DFT results

crystal & case & theory & remark & result \\
\hline
monoclinic ZrO$_{2}$ & complex of a Sc atom occupying a Zr lattice site and a C atom occupying an O lattice site, charge +1, spin 1, on the O site with 3 Zr at a mean 2.09 Å, about C1 symmetry, nucleus: Zr with 6 O at 2.04 to 2.33 Å and 1 C at 2.46 Å, 2.46 Å from the atom with the most spin & r2SCAN on HSE06 geometries & the sign means little, as η is near 1 & ⁹¹Zr quadrupole coupling constant C$_{Q}$ -38.4 MHz \\
interstitial O near the interface of amorphous Al2O3 on amorphous SiO2 & 0.5 Å into the amorphous Al2O3 from interface 2, bonded to 1 O + 1 Si at charge +1, bonded to 1 Al + 1 Si at charge -2, Fermi level at the VBM of amorphous Al2O3, against O2 molecules & r²SCAN & one site in one model; not converged with the cell's size; not checked against measurements & formation energy (q = +1) 0.87 eV \\
amorphous InGaO_x (In/Ga = 3/1) & O atom (bonded to 3 In and 1 Ga; 3.93 Å from the defect) at interstitial H (charge +1; as a hydroxyl; nearest metals Ga at 2.5 Å, In at 2.5 Å, In at 2.6 Å, In at 2.6 Å and In at 3.1 Å) & r²SCAN & such values missed their lab check; a learned potential made the glass & ¹⁷O quadrupolar coupling constant C_Q -2.58 MHz; EFG tensor asymmetry 0.61 \\
amorphous In-Ga-Zn oxide (In:Ga:Zn = 5:1:3) & In atom (bonded to 5 O; 3.62 Å from the defect) at an O vacancy holding one H (charge +1; as H on metal; the missing O was bonded to 2 In and 2 Zn; nearest metals Zn at 1.9 Å, Zn at 2.0 Å, In at 2.2 Å, In at 2.4 Å and Ga at 3.3 Å) & LAK on r2SCAN geometries & such values missed their lab check, which had only other elements; a learned potential made the glass & ¹¹⁵In quadrupolar coupling constant C_Q 243 MHz \\